Calculated properties

## auricupride (Cu3Au), (111) facet
the study of adsorption in BEEF-vdW (on RPBE's structures) results
standard deviation of the sulfur adsorption energy over the BEEF-vdW ensemble: 0.17 eV